{"compound": "a shorted capacitor of tetragonal (P4mm) BaTiO3 (001) between V(001) electrodes", "system": "17 cation planes thick, ending in BaO, bcc V strained to fit the film, started as one domain, polarity named as it started, at the interface that the polarization points away from", "method": "r²SCAN+rVV10", "remark": "not checked against measurements; the electrode is strained by up to 5.9%; the film split into two opposed domains, so its polarization and field are only means", "N_contacts/A for O(film)–V(electrode) [per nm²]": 6.4, "shortest O(film)–V(electrode) distance [Å]": 1.81, "average O(film)–V(electrode) bond length [Å]": 1.81, "N_contacts/A for Ba(film)–V(electrode) [per nm²]": 31.8, "shortest Ba(film)–V(electrode) distance [Å]": 2.87, "average Ba(film)–V(electrode) bond length [Å]": 3.48}